DFT results

[rev-vdW-DF2] reaction Ir(EtCp)(chd)* → Ir(EtCp)* + chd* on Ir(211) precovered with 7.7 CO per nm², 1.82 nm² cell, chd: 1,3-cyclohexadiene (remark: the barrier may be far too high, as the path may not begin at the reactant's lowest pose; the saddle has no imaginary mode on a rigid slab): Ir-C distance in the transition state (breaking bond) = 2.58 Å, net Bader charge on the adsorbate in the transition state = 0.31 e, zero-point correction to the forward barrier = -0.10 eV